Os(0001)/ZrSi(210) interface by r2SCAN+rVV10 → work of separation 4.01 J m-2, adhesion energy W_ad (capped at twice the metal's surface energy) 4.01 J m-2, Young contact angle θ_Y 84 deg, interlayer distance at the interface 1.91 Å
ThCl4(101)/rhombohedral CuAlO2(01-12) interface by r2SCAN+rVV10 → work of separation 0.60 J m-2, shortest interatomic distance across the interface 2.41 Å, interface dipole Δ 1.13 eV
WC(11-20)/Hf3Al3C5(0001) interface by r2SCAN+rVV10 → work of separation 3.77 J m-2, shortest interatomic distance across the interface 2.06 Å, ΔΦ (WC relative to Hf3Al3C5) 1.47 eV
HoNiSb(110)/K2O(110) interface by r2SCAN+rVV10 → work of separation 1.97 J m-2, shortest interatomic distance across the interface 2.11 Å, interface dipole Δ 3.40 eV
InSe(0001) (P63/mmc)/NaYS2(0001) interface by r2SCAN+rVV10 → work of separation 0.29 J m-2, shortest interatomic distance across the interface 3.14 Å, interface dipole Δ 0.77 eV
YNi2(111)/Ag2SeO4(001) interface by r2SCAN+rVV10 (remark: this method failed a lab check: work of separation) → work of separation 4.62 J m-2
Ti2AlN(10-10)/Zr(10-10) interface by r2SCAN+rVV10 → work of separation 2.81 J m-2, shortest interatomic distance across the interface 2.24 Å, ΔΦ (Ti2AlN relative to Zr) 0.18 eV
Cu3Au(111)/HfSiO4(101) interface by r2SCAN+rVV10 (remark: this method failed a lab check: a work of adhesion's change between two substrates) → work of separation 0.97 J m-2, adhesion energy W_ad (capped at twice the metal's surface energy) 0.97 J m-2, Young contact angle θ_Y 114 deg
ZrS(001)/Fe3Al(100) interface by r2SCAN+rVV10 → work of separation 1.93 J m-2, shortest interatomic distance across the interface 2.23 Å, ΔΦ (ZrS relative to Fe3Al) -0.71 eV
CuPd(110)/Ta-terminated tungsten carbide-structured TaN(10−12) interface by r2SCAN+rVV10 → work of separation 4.07 J m-2, adhesion energy W_ad (capped at twice the metal's surface energy) 3.90 J m-2, Young contact angle θ_Y 0 deg, interlayer distance at the interface 1.86 Å
Fm-3m HfO2(111) on I41/amd CaCrO4(100) by r2SCAN+rVV10 → work of separation 1.01 J m-2, shortest interatomic distance across the interface 2.14 Å, interface dipole Δ 0.08 eV
P4/nmm TmOI(001) on I4/mmm PbF4(001) by r2SCAN+rVV10 → work of separation 0.22 J m-2, shortest interatomic distance across the interface 3.05 Å, interface dipole Δ -2.13 eV
R32 Ni3S2(01-12) on Cc Cu2SiSe3(010) by r2SCAN+rVV10 (remark: this method failed a lab check: work of separation) → work of separation 1.93 J m-2
TiAl3(112)/CuAlS2(110) interface by r2SCAN+rVV10 (remark: this method failed a lab check: work of separation) → work of separation 1.40 J m-2
Cu(001)/corundum-structured Al2O3(0001) interface by r2SCAN+rVV10 (remark: this method failed a lab check: a work of adhesion's change between two substrates) → work of separation 1.26 J m-2, adhesion energy W_ad (capped at twice the metal's surface energy) 1.26 J m-2, Young contact angle θ_Y 112 deg; vs measured: Cu on Al2O3: work of adhesion = 0.49 J/m² (liquid metal, at metal's melting point)
K3AuO(110)/CaF2(110) interface by r2SCAN+rVV10 → work of separation 0.60 J m-2, shortest interatomic distance across the interface 2.28 Å, interface dipole Δ -2.07 eV
TiC(100)/Lu2Ti2O7(100) interface by r2SCAN+rVV10 (remark: this method failed a lab check: work of separation) → work of separation 1.04 J m-2
BaO(100)/Bi2TeO6(010) interface by r2SCAN+rVV10 → work of separation 1.43 J m-2, shortest interatomic distance across the interface 2.17 Å, interface dipole Δ -3.43 eV
BaSe(100)/HfSiO4(110) interface by r2SCAN+rVV10 → work of separation 0.39 J m-2, shortest interatomic distance across the interface 2.81 Å, interface dipole Δ -0.49 eV
Fm-3m ThGe(100) on Cmcm NaAlF4(010) by r2SCAN+rVV10 (remark: this method failed a lab check: work of separation) → work of separation 0.35 J m-2
SrPd5(0001)/ThTe(111) interface by r2SCAN+rVV10 → work of separation 4.62 J m-2, shortest interatomic distance across the interface 2.88 Å, ΔΦ (SrPd5 relative to ThTe) 2.27 eV
CdSnAs2(101)/InGaSb2(100) [zincblende (110)] interface by r2SCAN+rVV10 → work of separation 0.69 J m-2, shortest interatomic distance across the interface 2.58 Å, interface dipole Δ 0.00 eV
Ni2B(110)/MnPd(110) interface by r2SCAN+rVV10 → work of separation 3.63 J m-2, shortest interatomic distance across the interface 2.29 Å, ΔΦ (Ni2B relative to MnPd) 0.93 eV
P42/nmc Zn3P2(001) on Pbca PdS2(001) by r2SCAN+rVV10 → work of separation 0.55 J m-2, shortest interatomic distance across the interface 2.37 Å, interface dipole Δ 0.29 eV